Calculated properties

rev-vdW-DF2 run on surface reaction Ti(CH3)2(ads) + H(ads) → Ti(CH3)(ads) + CH4(ads) on Si-terminated C49 TiSi2(021) (a < c < b setting) (remark: this method missed its lab check; a bond is so stretched that an adsorbate may be little more than its pieces; the barrier may be far too high, as the path may not begin at the reactant's lowest pose; the path may not begin at the reactant's pose) finished: transition-state energy relative to the separately adsorbed reactants = 1.11 eV
ωB97M-V//r2SCAN+rVV10 run on hydroxylated monoclinic ZrO2 (-111) surface with a bridging OH density of 4.5 nm⁻², reaction O-[C5H13O2Si]* + MoO2Cl2 → O-MoO2Cl* + [C5H13O2Si]Cl* at a full inhibitor layer of trimethoxy(propyl)silane (bound by Si(nPr)(OMe)3 + H* → SiC5H13O2* + CH4O; 2.3 per nm²), less one molecule per cell,, A = 1.33 nm² per cell (remark: not checked against measurements) finished: transition-state energy relative to the separated reactants = -0.38 eV, ΔE‡ (from the adsorbed state) = 2.28 eV, reaction energy from the separated reactants to the adsorbed products = -1.55 eV
harmonic transition-state theory on r2SCAN+rVV10//rev-vdW-DF2 run on decomposition of adsorbed SiH(CH3)2 to adsorbed SiHCH3 and adsorbed CH3 on the Ni(111) surface (remark: the same calculation in rev-vdW-DF2 missed its lab check on barriers) finished: log10 of the forward rate constant in s⁻¹ at 200 °C = 5.7, log10 of the forward rate constant in s⁻¹ at 300 °C = 6.8, log10 of the forward rate constant in s⁻¹ at 400 °C = 7.6, log10 of the reverse reaction rate per site in s⁻¹ at unit coverages and 300 °C = 6.4
r2SCAN with HSE06 band edges run on rutile SnO2 (P42/mnm), Ca on Sn's site, in the growth that favours it most, with chemical potentials relative to the elements of -5.77 eV for Ca and -3.41 eV for Sn (remark: not checked against measurements) finished: formation energy in the 0 charge state with the Fermi level at the valence band maximum = 5.51 eV, formation energy in the -2 charge state with the Fermi level at the valence band maximum = 7.21 eV
LAK ΔSCF on r2SCAN geometries run on amorphous InGaZnO_x (In/Ga/Zn molar ratio 5/1/3), O atom (neighbours Zn at 1.92 Å (which has 4 O), In at 2.04 Å (6 O), In at 2.06 Å (6 O)), quenched sample no. 4, free of defects (remark: not checked against measurements; a learned potential made the glass) finished: oxygen 1s core-level binding energy minus its mean value in the film without defects = -0.32 eV
optB88-vdW//rev-vdW-DF2 run on SiH4 adsorbed on Si-precovered Mo(110) with 10.7 Si atoms per nm², in-plane cell area 1.12 nm² (remark: the same calculation in rev-vdW-DF2 missed its lab check on clean surfaces; an adsorbed state may be short-lived; it may split as it lands; it binds differently on the clean surface) finished: change in adsorption energy relative to the clean surface (positive = weaker binding) = 1.96 eV
r2SCAN+rVV10 run on hydroxylated α-Al2O3(0001), with 15.3 bridging OH per nm², band of the bend of OH bonded to two Al (the higher in wavenumber of 2 such; 2 modes per cell) at the reacting site after the step O-H* + HfCl4 → O-HfCl3* + HCl, 1.4 nm² cell (remark: such values missed their lab check in r2SCAN+rVV10; the product may have lower forms) finished: intensity-weighted mean harmonic frequency = 934 1/cm
rev-vdW-DF2 on r2SCAN+rVV10 geometries run on FSG (SiOF) with 7 at.% F (modeled as Si36F8O68), one NH3 molecule, lowest-energy site in one cell, centered 2.38 Å from the nearest atom of the pristine glass, shortest contact N–Si 1.99 Å (remark: not checked against measurements; the glass is a bond-switching model) finished: incorporation energy relative to the isolated gas species (negative if bound) = -0.60 eV
r2SCAN run on amorphous In-Ga-Zn oxide (In:Ga:Zn = 3:1:2), O atom (bonded to 1 In, 1 Ga and 1 Zn at 1.85 to 2.16 Å), defect-free, quenched sample 7 (remark: such values missed their lab check; a learned potential made the glass) finished: ¹⁷O QCC (C_Q) = 4.52 MHz, quadrupolar asymmetry = 0.46
r2SCAN with semicore states run on InGaZnO4 (amorphous, quench rate = 270 K/ps), O atom (bonded to 3 In and 1 Ga at 1.87 to 2.53 Å), quenched sample no. 2, free of defects (remark: such values missed their lab check; a learned potential made the glass) finished: ¹⁷O QCC (C_Q) = 3.08 MHz
rev-vdW-DF2 run on CHCHCHCCHC adsorbed on Rh(111) (remark: this method missed its lab check) finished: E_form using CH4 gas and H2 gas as references = 5.88 eV
LAK on r2SCAN geometries run on a-InGaO (In:Ga = 1:2), In atom (neighbours O at 2.04, 2.09, 2.17, 2.17 and 2.25 Å; nearest metal Ga at 3.14 Å; 4.07 Å from the defect) at interstitial H (charge 0; as H on metal; nearest metals Ga at 2.0 Å, Ga at 2.7 Å, Ga at 2.8 Å, Ga at 3.0 Å and Ga at 3.1 Å) (remark: a learned potential made the glass; this form is never the stable one in HSE06) finished: s-like net spin within the atom's PAW radius = 0.002 electrons, p component of the local spin magnetization in the PAW sphere = 0.001 electrons, d-orbital spin population in the atom's PAW sphere = 0.001 electrons
RPBE//rev-vdW-DF2 run on dissociation of adsorbed HN(CH3)2 into adsorbed N(CH3)2 and an adsorbed H atom on Ni-terminated δ-Ni2Si(100) (axes b < a < c) finished: intrinsic activation energy of the surface step, from the adsorbed reactant = 1.75 eV, Ea,app (from the gas-phase reactant) = 0.98 eV
DD-PBE0 run on oxygen vacancy in amorphous In–Ga–Zn–O (In:Ga:Zn = 3:2:1), 174-atom model no. 6 (remark: a learned potential made the glass; not checked against measurements) finished: activation energy for long-range migration out of the deepest trap site, charge +2 = 1.51 eV
ωB97X-D3(BJ) run on gaseous CuCl(OH2), name: aquachlorocopper finished: stockholder (Hirshfeld) charge on Cu = 0.27 e, stockholder (Hirshfeld) charge on Cl = -0.47 e, Hirshfeld charge on the aqua ligand = 0.20 e
rev-vdW-DF2 run on reaction SiN(C(CH3)(NCH(CH3)2))(CH(CH3)2)* → iPr-amd* + Si* on Ni/Si-terminated NiSi(111), iPr-amd: N,N'-diisopropylacetamidinate (remark: this method missed its lab check; the barrier may be too low, as DFT didn't follow the whole path) finished: intrinsic activation energy of the surface step, from the adsorbed reactant = 0.88 eV
ωB97M(2)//PBE0-D3(BJ) run on gas-phase reaction VO(OiPr)3 → V(OiPr)3 + O (remark: not checked against measurements; the functionals disagree widely) finished: BDE at 298 K = 670.0 kJ/mol
transition-state theory on RPBE//r2SCAN+rVV10 run on AlN(10-10), with one NH2 on each top Al and one H on each top N, reaction N-H* + AlMe2(OiPr) → N-AlMe(OiPr)* + CH4 (first ligand exchange), 0.93 nm² cell (remark: r2SCAN+rVV10 missed its lab check on barriers; a higher saddle may lie on the way; other bonds change too) finished: log10 k (s⁻¹) for barrier crossing from the adsorbed state, 100 °C = 0.6, log10 k (s⁻¹) for barrier crossing from the adsorbed state, 200 °C = 3.1
r2SCAN on HSE06 geometries run on hafnium(IV) silicate (HfSiO4) (I4_1/amd, no. 141), V_Si defect, charge 0, spin 1, about C1 symmetry, nucleus: Si with 4 O at 1.62 to 1.64 Å, 3.08 Å from the atom with the most spin (remark: a lower, rearranged state exists; the state is in doubt) finished: local spin population from Voronoi analysis = 0.000 electrons
PBEsol on HSE06 geometries run on elemental silicon (Si), (Ge_Si–Cr_i) defect complex, charge +1, spin 5/2, about C2v symmetry, nucleus: Si with 4 Si at 2.33 to 2.35 Å, 4.82 Å from the atom with the most spin, mean of 2 alike (remark: the isotropic part lacks core polarization) finished: isotropic ²⁹Si hyperfine parameter A_iso = -3.80 MHz, ²⁹Si dipolar hyperfine coupling T (A∥ = a_iso + 2T) = -0.51 MHz
rev-vdW-DF2 run on NH2* + O* → NH* + OH* on RhAl(110) (Al/Rh termination) (remark: not checked against measurements) finished: ΔrE for separately adsorbed species = 0.15 eV
r2SCAN+rVV10 run on Lu-doped wurtzite AlN with Lu on 8.33% of cation sites, (0001) film, 0% biaxial strain, one Al44Lu4N48 SQS (remark: not checked against measurements) finished: unit-cell dimension a = 3.156 Å, lattice constant c = 5.009 Å
rev-vdW-DF2//r2SCAN+rVV10 run on trisilylamine adsorbed on Si0.5Ge0.5(100)-(2×1), with one H on each dimer atom, adsorbed as the whole molecule, 0.82 per square nanometre (remark: not checked against measurements; one random arrangement of the alloy) finished: E_ads (negative for stable adsorption) = -0.44 eV
DD-RSH-CAM run on cubic yttrium sesquioxide, Cu_i defect (remark: the guest may have taken a host atom's site) finished: nearest-neighbour Cu–O distance, charge state -1 = 2.01 Å
r2SCAN run on a-InGaO (In:Ga = 1:1), O atom (bonded to 1 In and 2 Ga; to 1 In and 3 Ga without the defect; 3.13 Å from the defect) at an O vacancy (charge +2; the missing O was bonded to 2 In and 1 Ga; nearest metals Ga at 2.5 Å, In at 2.5 Å, In at 2.6 Å, Ga at 2.7 Å and In at 3.4 Å) (remark: such values missed their lab check; a learned potential made the glass) finished: ¹⁷O QCC (C_Q) = 3.70 MHz, quadrupolar asymmetry = 0.36
r2SCAN+rVV10//rev-vdW-DF2 run on dissociation of adsorbed Ta(HBr)(NH2)Br4 to adsorbed Ta(NH2)Br4 and HBr on N-terminated ε-TaN(10-11) (remark: the same calculation in rev-vdW-DF2 missed its lab check; only an estimate, as no saddle converged; a reactant or product has no intact minimum; further bonds break past the saddle) finished: intrinsic activation energy of the surface step, from the adsorbed reactant = 0.00 eV
B3LYP-D4/C-PCM with no outer waters run on aqueous-phase [Pb(C2H4NO2)(H2O)3]+, roughly square pyramidal, singlet, ligand bound by 1 amine N and 1 carboxyl O; ligand, in any protonation state: glycinate finished: maximum harmonic frequency ω_max = 3835 1/cm
B3LYP-D4/C-PCM run on Si–O bond cleavage by aqueous F⁻ in the low-k organosilicate cluster model Si(CH3)(OH)2-OSiH3, 1 M etchant, 3 more waters treated explicitly, associative channel (remark: this method missed its lab check) finished: Gibbs free energy rise ΔG (25 °C, between the two barrier-defining points of ωB97M-V) = 80.3 kJ/mol
PBEsol run on AuTl2 (I4/mcm, no. 140), relaxed using the r2SCAN functional finished: Fermi velocity averaged over the Fermi surface = 9.37 ×10⁵ m/s
r2SCAN run on copper (Cu) (Fm-3m, no. 225), pair of carbon and hydrogen interstitials, 3.63 Å pair in a 108-site cell, first shells of 6 Cu for C and 6 Cu for H, 1 host atom common to both finished: relaxation volume change ΔV_rel on pairing = 0.1 Å³, maximum host-atom displacement = 0.15 Å, Bader charge on C = -0.94 e, closest C-Cu contact = 1.89 Å, Bader charge on H = -0.28 e, closest H-Cu contact = 1.73 Å
HSE06 ΔSCF on r2SCAN+rVV10 geometries run on bare (001) surface of monoclinic HfO2, Cl atom (bonded to Hf of the surface) of reacted MoO2Cl2 (split into ClMoO2 (on Hf and O) and Cl (on Hf)), surface coverage 0.95 nm⁻² (remark: its lab check passed, but had no case like this; the surface is metastable, as it has a lower form; other products may be lower) finished: Cl 2p3/2 XPS binding energy referred to the vacuum level of the surface before adsorption and calibrated to a single measured peak = 203.53 eV
BEEF-vdW on rev-vdW-DF2 geometries run on bare Cu2O(111), ordered monolayer of the carboxylic acid C7H6O2 (R-COOH → RCOO* + H*, R = phenyl, H* on a surface anion), 4.84 molecules per nm², 3 per cell (remark: not checked against measurements; a non-stoichiometric surface may be more stable; not every molecule is bonded to the surface; protons moved, so the layer isn't quite the equation's product; includes a rearrangement of the surface) finished: energy of reaction per attached molecule starting from the unfunctionalised substrate and the gas (negative if downhill) = -1.24 eV